LDA gives a 2D sheet of GaB3N2P2 (uniaxial strain of -1% in the sheet plane, transverse to the shortest primitive vector) a valence band maximum below the vacuum level of 5.4 eV.
rVV10 gives C8H28F6N2O4V2 (#2) a maximum local spin moment of 0.750 Bohr magnetons.
PET-OMAD-S (machine-learned potential) predicts that In4PBi2Sb (#82) has a C44 of 23.54 GPa, a Poisson's ratio (Voigt–Reuss–Hill average) of 0.310, an isotropic aggregate V_P of 3.176 km/s, a polycrystalline transverse sound velocity of 1.666 km/s and a θ_D from elastic constants of 172.2 K.
MACE-MPA-0 (machine-learned potential) predicts that TiCu3Al (Cmcm) (remark: without LO-TO splitting) has a highest Γ-point phonon frequency of 295 cm-1.